When the W-Mo compound W5Mo7 (P2/m) is calculated with HSE06, the density of states within about 0.4 eV of the Fermi level is 0.407 states/eV per atom.

We ran r²SCAN on Pt substituting for Ni in Li2NiCuO4 (P2/m) (1 in 4) and found that its density of states within about 0.4 eV of the Fermi level is 0.167 states/eV per atom.

We ran HSE03 on boron substituting for nitrogen in Ti4ZnInN2 (titanium zinc indium nitride) (P-6m2) (1 out of 8) and found that its density of states within about 0.4 eV of the Fermi level is 0.348 states/eV per atom.

We ran WC on delafossite PdCoO2 (remark: doubtful: the average over energy may be far from the value at the Fermi level itself, and can even change the other way) and found that its density of states within about 0.4 eV of the Fermi level is 0.353 states/eV per atom.

We ran r²SCAN+rVV10 on γ-SrRh2As2 and found that its density of states within about 0.4 eV of the Fermi level is 0.652 states/eV per atom.

When a neutral lanthanum vacancy defect (site 1 of 5) in La-In-Sn compound La14InSn (P4/mmm) (cell size N_atoms = 32) is calculated with r²SCAN+SOC, the density of states within about 0.4 eV of the Fermi level is 1.363 states/eV per atom.

We ran GGA-PBEsol on cobalt substituting for nickel in TiNiP (titanium nickel phosphide) (Pnma) (1 out of 8) and found that its density of states within about 0.4 eV of the Fermi level is 0.659 states/eV per atom.

We ran r²SCAN on calcium substituting for barium (next to 8 As and 6 Pd) in Ba2Pd3As3 (barium palladium arsenide) (Immm) (1 out of 8) and found that its density of states within about 0.4 eV of the Fermi level is 0.336 states/eV per atom.

We ran GGA-PBEsol on lead substituting for tin (site 3 of 4) in Mg-La-Sn compound MgLa2Sn9 (P4/mmm) (1 out of 18) and found that its density of states within about 0.4 eV of the Fermi level is 0.505 states/eV per atom.

When Zn substituting for Au (site 4 of 5) in Sr4Au5Ge3 (Cm) (1 in 15) is calculated with HSE06, the density of states within about 0.4 eV of the Fermi level is 0.251 states/eV per atom.

When Bi substituting for Fe in L12 Fe3Pt (Pm-3m) (1 in 24) is calculated with HSE06, the density of states within about 0.4 eV of the Fermi level is 0.364 states/eV per atom, the spin polarisation near the Fermi level is -47.83 %, the net spin moment of the cell is 73.8 μB and the largest spin moment on one atom is 3.446 μB.

When lithium substituting for silver in Ba-Ag compound Ba2Ag (P-3m1) (1 out of 9) is calculated with r²SCAN, the density of states within about 0.4 eV of the Fermi level is 1.088 states/eV per atom.